Simulation summary

Sn5Se7 (space group C2/m, monoclinic)
functional: mBEEF
remark: doubtful: it includes the strain energy of another functional's geometry
ΔEf: -0.30 eV per atom

K4InGa3S8 (space group P1, triclinic)
functional: r2SCAN meta-GGA
ΔEf: -1.16 eV per atom

RbCrI3 (space group C2/m, monoclinic)
functional: r²SCAN+rVV10
remark: doubtful: it includes the strain energy of another functional's geometry
ΔEf: -1.27 eV per atom

Sn4SSe7 (space group Cm, monoclinic), 2D form, layer count 1
functional: DFT (PBEsol)
remark: doubtful: it includes the strain energy of another functional's geometry
ΔEf: -0.35 eV per atom

Cu21Si2Ge (space group Immm, orthorhombic)
functional: r²SCAN+rVV10
ΔEf: -0.03 eV per atom

CdHg2Se3 (space group Cc)
functional: r²SCAN+D3(BJ)
ΔEf: -0.40 eV per atom

RbK3Cl8 (space group P1, triclinic)
functional: PET-MAD-S 1.6 (machine-learned potential)
ΔEf: -1.55 eV per atom

LiCaCoH6 (space group F-43m)
functional: DFT-LDA
remark: doubtful: it includes the strain energy of another functional's geometry
ΔEf: -0.61 eV per atom

SrCuMnGe2 (space group I-4m2, tetragonal)
functional: r2SCAN meta-GGA
remark: doubtful: it includes the strain energy of another functional's geometry
ΔEf: -0.44 eV per atom

beta-ZnP2 (space group P21/c, monoclinic)
functional: r2SCAN meta-GGA
ΔEf: -0.33 eV per atom
observed: ZnP2 (phase not stated): formation enthalpy -101.7 kJ/mol (298 K, relative to white phosphorus)

ScPd2In2 (space group P-3m1, trigonal)
functional: DFT (PBEsol)
ΔEf: -0.70 eV per atom

Ba5Sr4Mg (space group P4/mmm)
functional: DFT-LDA
remark: doubtful: it includes the strain energy of another functional's geometry
ΔEf: 0.05 eV per atom

ScHfRhZn (space group P4mm, tetragonal)
functional: r²SCAN+SOC
ΔEf: -0.65 eV per atom

Ti2Ni5Pd (space group I4/mmm)
functional: RPA@r²SCAN
ΔEf: -0.43 eV per atom

AgC2S2O6F6 (space group P-1, triclinic), 2D form, layer count 1
functional: r²SCAN+D3(BJ)
ΔEf: -1.37 eV per atom

TlF (space group Pmmn, orthorhombic)
functional: r2SCAN meta-GGA
remark: doubtful: it relaxed to a cell whose proportions differ from the given one's by over 8%
ΔEf: -1.89 eV per atom
observed: TlF (Pbcm): formation enthalpy -324.6 kJ/mol, or -1.682 eV/atom (298 K)

Pd8Si2S (space group C2/m, monoclinic)
functional: MACE-MPA-0 (machine-learned potential)
remark: doubtful: it relaxed to a cell whose proportions differ from the given one's by over 8%
ΔEf: -0.47 eV per atom

Hf3Zr4TaN8 (space group P3m1)
functional: PET-OMat-S (machine-learned potential)
ΔEf: -1.68 eV per atom

Ir2Rh3Pt2 (space group C2/m, monoclinic)
functional: r2SCAN meta-GGA
ΔEf: 0.00 eV per atom

Ga5PAs3Sb (space group Imm2, orthorhombic)
functional: r2SCAN meta-GGA
ΔEf: -0.39 eV per atom

PdNiGe (space group P-62m, hexagonal)
functional: MACE-MPA-0 (machine-learned potential)
ΔEf: -0.44 eV per atom

Ag5Al (space group Cmmm, orthorhombic)
functional: SOGGA
ΔEf: -0.07 eV per atom

Cu2ZnCdGa2S6 (space group P1, triclinic)
functional: HSE06 hybrid DFT
ΔEf: -0.76 eV per atom

Sc2S (space group P4/nmm, tetragonal)
functional: DFT-LDA
remark: doubtful: it includes the strain energy of another functional's geometry
ΔEf: -1.44 eV per atom

PbGeSi3 (space group Imm2, orthorhombic)
functional: r2SCAN meta-GGA
ΔEf: 0.22 eV per atom

Ti3Ru2Fe (space group P4/mmm, tetragonal)
functional: SCAN+rVV10
ΔEf: -0.75 eV per atom

TiRhZn (space group Cmcm, orthorhombic)
functional: rMS-RPBEl
remark: doubtful: it includes the strain energy of another functional's geometry
ΔEf: -0.60 eV per atom

Ba3SnN (space group P63/mmc, hexagonal)
functional: rev-vdW-DF2
remark: doubtful: it includes the strain energy of another functional's geometry
ΔEf: -0.67 eV per atom

ZrAuGe2 (space group P4/nmm, tetragonal)
functional: HSE06 hybrid DFT
remark: doubtful: it includes the strain energy of another functional's geometry
ΔEf: -0.46 eV per atom

Na2OsRuF12 (space group C2)
functional: SevenNet-0 (machine-learned potential)
ΔEf: -2.05 eV per atom

YPtGa4 (space group Cmcm)
functional: HSE06 hybrid DFT
remark: doubtful: it includes the strain energy of another functional's geometry
ΔEf: -0.77 eV per atom

Y4SnSbSeS (space group P2/m)
functional: DFT (PBEsol)
ΔEf: -1.47 eV per atom